Calculated properties

r²SCAN with HSE06's shift gives amorphous 13BaO·87TeO<sub>2</sub> (remark: a learned potential made the glass) a calculated Tauc gap of 3.58 eV and a refractive index at 633 nm of 2.147. r²SCAN with HSE06's shift gives amorphous 73.9ZrO<sub>2</sub>·17.4SiO<sub>2</sub>·5.4Ta<sub>2</sub>O<sub>5</sub>·3.3Y<sub>2</sub>O<sub>3</sub> (remark: a learned potential made the glass) a calculated Tauc gap of 5.07 eV and a refractive index at 633 nm of 2.071. r²SCAN with HSE06's shift gives amorphous 77SnO<sub>2</sub>·23GeO<sub>2</sub> (remark: a learned potential made the glass) a calculated Tauc gap of 2.40 eV and a refractive index at 633 nm of 2.019. r²SCAN with HSE06's shift gives amorphous 36.1Al<sub>2</sub>O<sub>3</sub>·47.6SiO<sub>2</sub>·16.3MgO (remark: a learned potential made the glass) a calculated Tauc gap of 6.00 eV and a refractive index at 633 nm of 1.604.